First-principles data

crystal	space group	method	ω$_p$ [eV]	root-mean-square Fermi velocity [×10⁵ m/s]	ρλ [×10⁻¹⁶ Ω m²]	lowest plasma frequency ω$_p$ [eV]	largest principal plasma frequency [eV]	ρλ along the most favorable axis [×10⁻¹⁶ Ω m²]
Al$_5$PtRhSr	#44	DFT-r2SCAN	4.83	6.53	14.5	3.95	5.59	11.2
Fe$_2$CrV	#35	DFT-r2SCAN	4.07	3.24	11.3	1.58	5.05	8.00